DFT results

BiSbSeTe2 (R3m), sheet, 2 layers by PBEsol+D3(BJ) => cleavage energy 0.80 J/m²